First-principles data

Formula; Symmetry; Method; Remark; Result
tetragonal Sr19Ca intermetallic; P4/mmm; DFT (r2SCAN); -; D(EF) 0.69 per eV per atom
rhombohedral tantalum niobium gold carbide (TaNbAuC); R3m; DFT (r2SCAN); -; "optical dielectric constant (real part, 633 nm) 1.8; ε″(633 nm) 19"
orthorhombic rhodium telluride (RhTe5); Cmmm; r2SCAN+rVV10; elastically unstable; "elastic tensor component C11 89.9 GPa; elastic tensor component C12 19.0 GPa; elastic tensor component C13 13.4 GPa; elastic tensor component C22 28.8 GPa; elastic tensor component C23 16.4 GPa; elastic tensor component C33 162 GPa"
trigonal niobium manganese gallium carbide (NbMnGaC); P-3m1; DFT (r2SCAN); -; "ρλ figure of merit along the worst transport axis 50.7 ×10⁻¹⁶ Ω m²; transport spin polarization 7 %"
tetragonal Y5Mg3 intermetallic; P4/mmm; DFT (r2SCAN); -; maximum integrated spin magnetization within an atomic sphere 0.29 μB
monoclinic thallium aluminum iodide (TlAlI4); P21/c; r2SCAN shifted to the HSE06 gap + spin-orbit coupling; -; "n (λ = 589 nm, E at 23° to c) 2.19; real part of the refractive index for E ∥ b at 589 nm 2.19; principal refractive index at 589 nm (17° from a) 2.21"
tetragonal scandium zirconium titanium oxide (ScZr2TiO); P4/mmm; DFT (r2SCAN); -; "Zr NQCC (absolute value) 9.54 MHz; highest-frequency Zr NQR line 2.80 MHz; Vzz(Ti) 0.28 ×10²¹ V/m²; EFG asymmetry parameter η at the Ti site 0.00; Ti NQCC (absolute value) 1.64 MHz; highest-frequency Ti NQR line 0.352 MHz"
tetragonal calcium palladium indium silicide (Ca2Pd4InSi3); P-4m2; DFT (r2SCAN); -; "unscreened Drude plasma frequency ħω_p 5.03 eV; minimum unscreened plasma energy over polarizations 4.12 eV; energy of the lowest plasmon mode 13.59 eV; plasmonic figure of merit −ε′/ε″ at 633 nm 0.78; solar absorptivity of the opaque material 31 %; T_vis of a 10 nm film 35 %"
WNi4Ru; F-43m; DFT (r2SCAN); -; "absorption cross section per unit volume of a small sphere in water from 400 to 700 nm 8.9 μm²/μm³; absorption cross section per unit volume of a small sphere in water from 700 to 1350 nm 2.6 μm²/μm³"
orthorhombic Cu2CsBr2Cl; Cmcm; r2SCAN+rVV10; -; "m*_DOS (electrons) 0.38 m0; effective density of states in the conduction band at 300 K 5.8e+18 cm⁻³; ΔE to next CB 1.71 eV; hole eff. mass 5.0 m0; density of states effective mass of holes 4.2 m0; effective density of states for holes at T = 300 K 2.2e+20 cm⁻³"
orthorhombic rubidium potassium neptunium oxide (RbK2NpO5); Immm; DFT (r2SCAN); -; "mh* (∥ b) 4.0 m0; a-axis hole effective mass 4.2 m0; mh* along c 6.8 m0"
rhombohedral indium gallium oxide (InGaO3); R-3; DFT (r2SCAN); -; "ab-plane hole mass 3.1 m0; mh* along c 2.1 m0"